Computed values

SnZnTe$_{2}$ [R3m], 2D form, 2-layer slab
functional: rev-vdW-DF2
calculated bandgap: 0.33 eV